Ni3Ga2Al (P6/mmm) by r2SCAN => density 6.87 g/cm^3, energy relative to the most stable decomposition products 65 meV/atom, cohesive energy per atom 4.29 eV/atom, N(EF) 0.36 per eV per atom